Crystal; Space group; Method; States at the Fermi level [per eV per atom]
hexagonal Pt1 Rh2 Zn3 Zr3; #189; r²SCAN; 0.70
orthorhombic ordered Sr0.5Ca0.5Au5; #47; r²SCAN; 0.30
Ni2PtSe4; P-1; r²SCAN; 0.53
tetragonal Cr1 Mo4 V1; #123; r²SCAN; 0.56
tetragonal In3 Pt1 Y4; #123; r²SCAN; 0.52
monoclinic Ba3 La1 Te6 Y2; #12; r2SCAN+rVV10; 0.48
orthorhombic Ca1 Ge4 Ni2 Y1; #38; r²SCAN; 0.34
orthorhombic Dy7 Ir2 Te2; #44; r²SCAN; 0.59